When LiCuMg₆O₈ in Fm-3m is calculated with DFT-HSE06, the largest atomic moment is 1.06 μB, the magnetisation is 0.00 T and the lead of parallel spins over the best other order is -13.5 meV per magnetic atom.
When KAgMnTe₂ in P4/nmm is calculated with r²SCAN+rVV10, the largest atomic moment is 4.16 μB, the magnetisation is 0.00 T, the size of the spin polarisation at Fermi level is 0.00 % and the lead of parallel spins over the best other order is -208 meV per magnetic atom.
When MnCo₃H in I4mm is calculated with DFT-r2SCAN, the largest atomic moment is 2.99 μB, the magnetisation is 2.07 T, the size of the spin polarisation at Fermi level is 58 % and the lead of parallel spins over the best other order is 63 meV per magnetic atom.
We ran r²SCAN+U on MnFeIn₂O₆ in P-6m2 and found that its largest atomic moment is 3.86 μB, its magnetisation is 0.00 T and its lead of parallel spins over the best other order is -93 meV per magnetic atom.
We ran DFT-r2SCAN on ZrCo₃Ge₃ in Fmmm and found that its largest atomic moment is 0.37 μB, its magnetisation is 0.00 T and its size of the spin polarisation at Fermi level is 0.00 %.
We ran DFT-r2SCAN on MgMn₂Ga in I4/mmm and found that its largest atomic moment is 3.84 μB, its magnetisation is 0.00 T, its size of the spin polarisation at Fermi level is 0.00 % and its lead of parallel spins over the best other order is -12.8 meV per magnetic atom.
We ran DFT-r2SCAN on La₃Ag₃Al₂ in P2₁/m (remark: the magnetic order is undecided) and found that its largest atomic moment is 0.15 μB, its magnetisation is 0.02 T, its size of the spin polarisation at Fermi level is 2 % and its lead of parallel spins over the best other order is 0.0 meV per magnetic atom.
We ran r²SCAN+rVV10 on CuTiTeO5 in P-1 and found that its largest atomic moment is 0.68 μB, its magnetisation is 0.00 T and its lead of parallel spins over the best other order is -1 meV per magnetic atom.